Computed values

| compound | case | functional | remark | result |
|---|---|---|---|---|
| α-cristobalite SiO2(101) with 4.9 single silanols per nm² | reaction O-InMe2* + NH2 → O-InMe(CH2)* + NH3 (hydrogen abstraction by a radical; following O-H* + InMe3 → O-InMe2* + CH4; the grafted In is bonded to one O and one OH of the surface), 1.63 nm² cell | HSE06-D3(BJ)//r²SCAN+rVV10 | not checked against measurements; no other adsorption site was searched | pre-reaction adsorption energy (negative = energetically favorable) -0.22 eV |
| adsorbate-free Si(001)-(2×1) | reaction SiF4(g) → SiF3* + F* (dissociative adsorption; the two halves go to the two atoms of one dimer) at whichever two nearby dimer atoms give the lowest path (bare Si and bare Si), lateral cell area of 2.36 nm² | rev-vdW-DF2//r²SCAN+rVV10 | not checked against measurements | ΔE_ads before reaction (negative if bound) -0.27 eV; reaction energy relative to the separated reactants -1.68 eV |
| H/Si(001)-(2×1), H-covered everywhere but the reaction site | reaction Ge2H6(g) → Ge2H5* + H* (dissociative adsorption; Ge2H5 goes to the Ge atom and H to the Si atom) at the two atoms of one dimer (bare Si and bare Ge), lateral cell area of 2.36 nm² | rev-vdW-DF2//r²SCAN+rVV10 | not checked against measurements | ΔE_ads before reaction (negative if bound) -0.50 eV; reaction energy relative to the separated reactants -2.15 eV |
| otherwise H-covered 4H-SiC(0001) with bilayer steps | reaction C2H4(g) → C2H4* (addition to dangling bonds; one C atom bonds to the bare site) at a bare C atom at a step's edge, a neighbouring C bears H, 2.62 nm² cell | ωB97M-V//r²SCAN+rVV10 with a CCSD(T) cluster correction | not checked against measurements | ΔE_ads before reaction (negative if bound) -0.29 eV; reaction energy relative to the separated reactants -0.51 eV |
| fluorinated α-phase Al2O3(0001) with 15.3 F per square nanometre | ligand transfer F* + Si(CH3)3(NMe2) → NMe2* + SiF(CH3)3, which hands NMe2 to a top Al atom (originally bonded to 3 O and 3 F), A = 1.37 nm² per surface cell | RPBE//r²SCAN+rVV10 | not checked against measurements | adsorption energy of the reactant in the initial state, negative when bound 0.32 eV; ΔE_rxn (separated reactants → separated products, lowest-energy surface configuration found) 1.57 eV |
| Ge(111) surface covered with adsorbed chlorine | reaction SiH2(g) + Cl* → SiH2Cl* (insertion in a surface bond) at a surface Ge atom, lateral cell area of 1.25 nm² | rev-vdW-DF2//r²SCAN+rVV10 | not checked against measurements; a structure isn't fully relaxed | ΔE_ads before reaction (negative if bound) -0.45 eV |
| amorphous Si3N4 with 4.3 F and 4.3 NH per nm² | etch step (*N)3SiF + COF2(g) → (*N)2SiF2 + *N(COF) (COF2 breaking the Si-N back bond), at the Si that starts bonded to F at 1.58, N at 1.73, N at 1.77 and N at 1.80 Å, whose 1.77 Å bond breaks, 1.16 nm² cell | r²SCAN+rVV10 | not checked against measurements; one patch of a glass that a learned potential made; one site of one small amorphous model; the surface is metastable, as it has a lower form | energy of adsorption before reaction (negative = favourable) -0.60 eV; reaction energy ΔE at the best site identified (product minus isolated reactants) -1.50 eV |